Calculated properties

| formula | system | method | Sn–O_LG distance (LG: leaving group) [Å] | magnitude of the imaginary wavenumber [cm⁻¹] |
|---|---|---|---|---|
| second transition state of Sn-O bond rupture in SnF$_3$-OSn(OH)$_3$, modelling SnO$_2$, by H$_2$O$_2$(aq) keeping its O-O bond | 3 further explicit waters, etchant at 1 mol/L, a path on which the metal first binds the new group; at this point: 2 H transfers | B3LYP-D4/C-PCM | 2.023 | 480 |